Calculated properties

rev-vdW-DF2 run on CH₂CH₂OH* on CO-precovered Ru(0001), 9.8 CO nm⁻², 1.02 nm² cell finished: nearest surface Ru distance from adsorbate C = 2.19 Å, nearest surface Ru distance from adsorbate H = 1.93 Å, nearest surface Ru distance from adsorbate O = 2.16 Å, max. C-H bond length (adsorbate) = 1.15 Å, C–C bond length in the adsorbate = 1.51 Å, C–O bond length in the adsorbate = 1.45 Å